K2NaMoF6 (Fm-3m) by GW (G0W0 from r²SCAN) => distance between the two spins' valence tops 4.72 eV
Cu2GaRuO4 (P-3m1, no. 164) by DFT-r2SCAN => magnetisation 0.13 T
CsHgMoCl6 (P312, no. 149) by r²SCAN+SOC => orbital moments (spins along [0.03 0 1], Mo) -0.053 μB
ZnMoN2 (P6_3/mmc, no. 194), holes by HSE06+SOC => highest power factor over relaxation time (900 K) 18 ×10¹⁰ W/(m K² s)
La2MgTiO6 (P2_1/c, no. 14), geometry optimized with r2SCAN by G0W0 from r²SCAN, plus r²SCAN's shift by spin-orbit coupling => computed least direct gap 5.21 eV
Ba2TiO4 (P2_1/c, no. 14), C_O center, site multiplicity 4, Wyckoff letter e, coordinates 0.14 0.68 0.64 by r²SCAN with HSE06 band edges (remark: further charges may be stable) => transition level above valence band (+4/+2) 2.78 eV, transition level below conduction band (+4/+2) 2.95 eV, transition level above valence band (+2/+1) 2.81 eV, transition level below conduction band (+2/+1) 2.93 eV
Mn3VO8 (Cmc2_1, no. 36) by r²SCAN+U => rms displacement along one axis at 0 K (Mn) 0.035 Å, rms displacement along one axis at 0 K (V) 0.038 Å, rms displacement along one axis at 0 K (O) 0.051 Å
Rb2Hg3UBr6 (C2/m, no. 12) by r²SCAN+rVV10 => hole mass (at 6° from [10−1]) 2.2 m_e, hole mass (at 15° from [101]) 3.5 m_e, hole mass (along b) 7.4 m_e
MgHf2O5 (Cmcm), Nb on Hf's site, in the growth that favours it most by r²SCAN with HSE06 band edges => formation energy with Fermi level in mid gap -0.48 eV
Pd5Pt (C2/m, no. 12) by DFT-r2SCAN => field gradient Vzz (Pt) 1.00 ×10²¹ V/m², field gradient's asymmetry (Pt) 0.17
Cr2NiRh2 (C2/m, no. 12) by r²SCAN+SOC => magnetic anisotropy constant 0.50 MJ/m³, magnetic anisotropy energy 0.10 meV per magnetic atom
Ba2NiPtO6 (Fm-3m, no. 225) by DFT-HSE06 => sizes of the largest moments within atomic spheres (Ni) 1.78 μB, sizes of the largest moments within atomic spheres (Pt) 0.77 μB, sizes of the largest moments within atomic spheres (O) 0.21 μB
LaZnAl3 (I-4m2, no. 119) by DFT-r2SCAN => universal anisotropy index 0.22
non-crystalline Se-Sb-S (28 at.% Sb and 20 at.% S, balance Se) by DFT-r2SCAN => static dielectric constant 14.801
La2CoCuAu (Cmcm, no. 63) by DFT-r2SCAN => field gradient Vzz (Au) 24.7 ×10²¹ V/m², field gradient's asymmetry (Au) 0.54, quadrupole coupling size (Au) 327 MHz, highest NQR line (Au) 171 MHz
GdScO3 (R-3, no. 148) by r²SCAN+SOC => orbital moments (spins along c, Gd) 0.016 μB, orbital moments (spins along a, Gd) 0.015 μB